Simulation summary

With r2SCAN+rVV10, we obtain for Ag1 Bi2 Te4 (R-3m, rhombohedral) a density of 7.83 g/cm³, an energy above competing phases of 49 meV/atom, a cohesive energy of 2.77 eV/atom and a states at Fermi level of 0.60 per eV per atom.
Calculations on Cl7 Gd1 H32 N16 Se1 Zn3 (Pm, monoclinic) with r2SCAN+rVV10 (remark: the magnetic order is undecided) yield a largest atomic moment of 6.93 μB, a magnetisation of 0.14 T and a lead of parallel spins over the best other order of 0.0 meV per magnetic atom.
Calculations on a (11-2)-oriented B7 F64 Gd1 Sb8 surface (Cm, monoclinic) with r2SCAN+rVV10 (remark: perhaps lowered by a distortion) yield a surface energy of 0.1 J/m2.
Calculations on the (001) surface of La3O2(O2)3 (Cm) with r²SCAN yield a surface energy of 0.2 J/m2.
With r²SCAN, we obtain for Be13 Th1 (Fm-3c, cubic) an elongation of the equilibrium shape of 1, a flatness of the equilibrium shape of 1, a mean surface energy of the equilibrium shape of 2.31 J/m², a formation energy of a 5 nm particle of 0.006 eV per atom, a sphericity of the equilibrium shape of 0.98 and a share of the equilibrium shape on {100} of 10 %.
Calculations on K1 O2 (Immm, orthorhombic) with HSE06 yield a computed band gap of 1.9 eV.
Calculations on Mo2 O11 Ta2 (R-3m, rhombohedral) with HSE06 yield a computed band gap of 4.1 eV.
Calculations on Li1 O4 Re1 (I41cd, tetragonal) with r²SCAN yield a flatness of the equilibrium shape of 1.